Calculations on the gas-phase reaction SnH3(iBu) → SnH2 + isobutane with CCSD(T)//PBE0-D3(BJ) (remark: not checked against measurements) yield an activation enthalpy at 298 K (one step) of 215.1 kJ/mol.
With r2SCAN with spin–orbit coupling + Boltzmann transport with a constant mean free path, we obtain for La3Nb2N6 (I4/mmm) (r2SCAN structure) (remark: not checked against measurements) a transverse orbital magnetoresistance Δρ/ρ (averaged over three axes, with field times mean free path at 100 T nm) of 1.1 %, a transverse orbital magnetoresistance Δρ/ρ (averaged over three axes, with field times mean free path at 1000 T nm) of 41 %, a longitudinal orbital magnetoresistance Δρ/ρ (averaged over three axes, with field times mean free path at 100 T nm) of 0.53 % and a longitudinal orbital magnetoresistance Δρ/ρ (averaged over three axes, with field times mean free path at 1000 T nm) of 9.1 %.
Calculations on gaseous Fe(iPr-fmd)2 (iPr-fmd: N,N'-diisopropylformamidinato) with r2SCAN-D4//PBE0-D3(BJ) yield an energy of the triplet relative to the quintet of 21.3 kJ/mol.
Calculations on boron and yttrium co-doped AlN, rocksalt phase, at 12.5% and 12.5% of the cation sites, respectively (fully relaxed Al36B6Y6N48 supercell, one special quasi-random structure) with HSE06 on r2SCAN+rVV10 geometries (remark: not checked against measurements) yield a highest filled level relative to the wurtzite phase's (aligned at the anions) of -0.02 eV and a lowest empty level relative to the wurtzite phase's (aligned at the anions) of 0.14 eV.
Calculations on one H2 molecule in amorphous AlN network (at rest in the lowest-energy site of one cell, centered 2.36 Å from the nearest atom of the pristine glass, shortest contact H–N 2.20 Å) with r2SCAN+rVV10 (remark: a learned potential made the glass; for the intact gas, which may also react with the glass) yield a harmonic wavenumber of the guest with the glass held still (highest mode) of 4200 cm-1, a harmonic wavenumber of the guest with the glass held still (2nd highest mode) of 780 cm-1, a harmonic wavenumber of the guest with the glass held still (3rd highest mode) of 710 cm-1, a harmonic wavenumber of the guest with the glass held still (4th highest mode) of 610 cm-1, a harmonic wavenumber of the guest with the glass held still (5th highest mode) of 480 cm-1 and a harmonic wavenumber of the guest with the glass held still (6th highest mode) of 340 cm-1.
Calculations on an ordered monolayer of the thiol C4H10S (R-SH → RS* + ½ H2, R = butyl) on (111) face of bare iridium with BEEF-vdW on rev-vdW-DF2 geometries (remark: not checked against measurements; a thicker slab probably binds a little more strongly; a small difference, which magnifies errors) yield a reaction energy per added molecule (on going from 3.93 to 4.49 per nm², negative if favourable) of -1.1 eV and a reaction energy per added molecule (on going from 4.49 to 5.24 per nm², negative if favourable) of -1.3 eV.
Calculations on an In atom (bonded to 6 O; 3.89 Å from the defect) at an O vacancy holding two H (charge 0; as two H on metals; the missing O was bonded to 3 In; nearest metals In at 1.7 Å, In at 2.3 Å, In at 2.3 Å, In at 3.1 Å and In at 3.6 Å) in a-InGaZnO (In:Ga:Zn = 10:1:1) with HSE06 on r2SCAN geometries (remark: such values missed their lab check, which had only other elements; a learned potential made the glass) yield a quadrupole coupling C_Q of ¹¹⁵In of 212 MHz.
Calculations on the reaction C7H5O2* + H* → PhCOOH at a full inhibitor layer of benzoic acid (bound by PhCOOH + NH2* → C7H5O2* + NH3; 4.3 per nm²) on a-Si3N4 with 4.3 NH2/nm² and 4.3 NH/nm² (slab cell with a surface area of 1.16 nm²) with transition-state theory on HSE06-D3(BJ)//r2SCAN+rVV10 (remark: r2SCAN+rVV10 missed its lab check on layers' densities and losses; its edge-sharing tetrahedra may be unusually reactive; one patch of a glass that a learned potential made; other bonds change too; the saddle may be that of another motion; the slab has a lower form) yield a log10 of the reverse rate constant in s⁻¹ (250 °C) of 12.3.
Calculations on Rh2 cluster on freestanding monolayer MoS2 with one in 16 top S atoms missing (most stable configuration found, no reaction with the surface) with rev-vdW-DF2 (remark: the same calculation in r2SCAN+rVV10 missed its lab check; each separated part has a vacancy of its own) yield a binding energy per atom against isolated adatoms (positive if bound) of -0.49 eV and an energy to detach one atom as an isolated adatom of -0.99 eV.
Calculations on normal O site near the interface of an amorphous SiO2 film on amorphous InGaZnO4 (5.6 Å into the amorphous SiO2 from interface 1, total charge +1, reaction: O-H → H on another O, sought towards the channel's middle) with DFT-r2SCAN (remark: one path at one site in one model; the products have a lower arrangement; not checked against measurements) yield a reverse barrier of 0.59 eV and a reaction energy (final less initial state) of -0.24 eV.
With r2SCAN+rVV10, we obtain for the reaction SiMe2(nOct)(NMe2) → C12H28NSi* + H* (by C-H scission; SiMe2(nOct)(NMe2) = (dimethylamino)dimethyl(octyl)silane) on bare molybdenum(110) (slab cell with a surface area of 1.54 nm²) (remark: crowded by its periodic images) a Bader charge of the reacting Mo atom at the transition state of 0.23 e, a Bader charge of the reacting C atom at the transition state of -1.02 e and a Bader charge of the reacting H atom at the transition state of -0.17 e.
Calculations on GaBr3(CO)⁻(g) → GaBr3⁻(g) + CO(g) with ωB97M-V//ωB97X-D3(BJ) (remark: not checked against measurements) yield a dissociation energy at 0 K of 0.09 eV.
Calculations on SiH4 on the TiN(111) surface with a full monolayer of O substituting for the next N layer (undissociated, 1.08 molecules/nm²) with r2SCAN+rVV10 (remark: an idealized termination) yield a net Bader charge on the adsorbate of 0.01 e and a work function change on adsorption of 0.02 eV.
Calculations on the first transition state in the aqueous cleavage of the Si-O bond of Si(OH)3-OH by H2F3⁻ (3 further explicit waters, etchant at 1 mol/L, associative path; at this point: Si-F forms and H transfer) with B3LYP-D4/C-PCM yield a Si-O distance (bond to the leaving group) of 1.701 Å, a magnitude of the imaginary frequency of 183 cm-1, a Si-F distance (forming bond) of 2.198 Å and an angle between the forming bond and the bond to the leaving group of 174 degrees.
With DFT-PBEsol, we obtain for a 5-atom Ni cluster on monolayer h-BN (unreacted with the surface) (remark: the same calculation in r2SCAN+rVV10 missed its lab check) an energy of the heaped or upright form less the flat-lying form of -1.43 eV.
Calculations on an O atom (of a hydroxyl; neighbours Zn at 2.20 Å (which has 4 O), In at 2.21 Å (5 O), In at 2.26 Å (5 O); H at 0.975 Å; 0.97 Å from the defect) at interstitial H (charge +1; as a hydroxyl; nearest metals Zn at 2.6 Å, In at 2.6 Å, In at 2.7 Å, Zn at 2.9 Å and Zn at 3.1 Å) in low-density non-crystalline InGaZnO4 (mass density 5.24 g/cm³) with DFT-r2SCAN (remark: not checked against measurements; a learned potential made the glass; without the cell's charged background, about 0.2 eV higher per unit of positive charge; with the core hole its sign may differ) yield an initial-state O 1s binding-energy shift (relative to its element's mean in the defect-free film) of 1.42 eV and an initial-state O 1s binding-energy shift (relative to the same atom without the defect) of 1.88 eV.
Calculations on Cl on As's site in zinc-blende GaAs (F-43m) (charge +1, spin 1/2, about C3v symmetry, nucleus: As with 4 Ga at 2.44 to 2.45 Å, 10.19 Å from the atom with the most spin, mean of 3 alike) with DFT-HSE06 (remark: this charge is never the stable one) yield a quadrupole coupling eQVzz/h of ⁷⁵As of -4.04 MHz, a field-gradient asymmetry η of 0.34 and a net spin on the atom (in its Voronoi cell) of 0.002 electrons.
With rev-vdW-DF2, we obtain for CHC* on Cu(111) (lateral cell area: 0.9 nm²) (remark: at best metastable in rev-vdW-DF2) a mean formation energy per adsorbate (10.0 per nm², against CH4(g) and H2(g)) of 4.37 eV.
With HSE06 on r2SCAN+rVV10 geometries, we obtain for AlN:Sc (4.17 cat%), layered hexagonal structure with the layers fixed flat (fully relaxed Al46Sc2N48 supercell, one special quasi-random structure) (remark: this method missed its lab check) a calculated band gap (counting any defect levels) of 4.63 eV.
With DFT-HSE06, we obtain for Cl(O) in monoclinic zirconia (No. 14) (minimum-energy configuration at every charge state) (remark: not checked against measurements) a lowest principal value of the elastic dipole (positive if it expands the crystal) (charge +1, Fermi level at the valence band top) of -1.9 eV, a middle principal value of the elastic dipole (positive if it expands the crystal) (charge +1, Fermi level at the valence band top) of 6.0 eV and a highest principal value of the elastic dipole (positive if it expands the crystal) (charge +1, Fermi level at the valence band top) of 22.5 eV.
Calculations on the gas-phase dissociation Hf(SMe)4⁺ → Hf(SMe)3 + SMe⁺ with ωB97M-V//ωB97X-D3(BJ) (remark: not checked against measurements) yield a dissociation energy at 0 K of 4.94 eV.
With r2SCAN-D4//ωB97X-D3(BJ), we obtain for the dissociation of RuHF into RuH and F in the gas phase (remark: not checked against measurements; a ground state's spin is unsure) a bond dissociation energy at 0 K of 4.54 eV.
Calculations on the saddle point for the gas-phase TaF5 + BCl3 → TaClF4 + BCl2F ligand-exchange reaction (S = 0 pathway, step 2 of 2) with ωB97X-D3(BJ) yield a Ta-F distance (bond that the reaction breaks) of 2.19 Å, a Ta-F Mayer bond order (bond that the reaction breaks) of 0.33, a B-Cl distance (bond that the reaction breaks) of 2.17 Å, a B-Cl Mayer bond order (bond that the reaction breaks) of 0.55, a Ta-Cl distance (bond that the reaction forms) of 2.45 Å and a Ta-Cl Mayer bond order (bond that the reaction forms) of 0.74.
With transition-state theory on optB88-vdW//r2SCAN+rVV10, we obtain for MoCl5 adsorbed on non-crystalline HfO2 with 6.7 surface OH groups per square nanometer (slab cell with a surface area of 1.19 nm²) (remark: not checked against measurements; includes a rearrangement of the surface; one patch of a glass that a learned potential made) a Arrhenius activation energy of molecular desorption (250 °C) of 2.61 eV, a log10 of the rate constant of molecular desorption in s⁻¹ (150 °C) of -13.1, a log10 of the rate constant of molecular desorption in s⁻¹ (250 °C) of -7.1, a log10 of the rate constant of molecular desorption in s⁻¹ (350 °C) of -3.1 and a log10 of the rate constant of molecular desorption in s⁻¹ (450 °C) of -0.2.